wurtzite OZn (space group P6$_3$mc, no. 186), point defect $\mathrm{Ru_{Zn}}$, charge 0, spin 2, about Cs symmetry, nucleus: Zn with 4 O at 1.96 to 1.97 Å, 3.15 Å from the atom with the most spin, mean of 2 alike by r2SCAN on HSE06 geometries (remark: the isotropic part lacks core polarization) -> ⁶⁷Zn Fermi contact parameter a -0.85 MHz, ⁶⁷Zn dipolar hyperfine coupling T (A∥ = a$_{iso}$ + 2T) -0.27 MHz